Calculated properties

| Formula | Space group | Case | Functional | Remark | Result |
|---|---|---|---|---|---|
| Cs₂HgF₅ | P4/mmm, #123 | neutral F vacancy (V_F) (5-fold site), 32-atom cell, from the pure elements | BEEF-vdW | doubtful: it includes the strain energy of another functional's geometry | E_form 1.0 eV |
| Sr3SiO5 | P4/ncc | Ga substituting for Si, 1 in 4 | r²SCAN | - | net spin magnetization integrated over the cell 1 μB; maximum local spin moment 0.226 μB |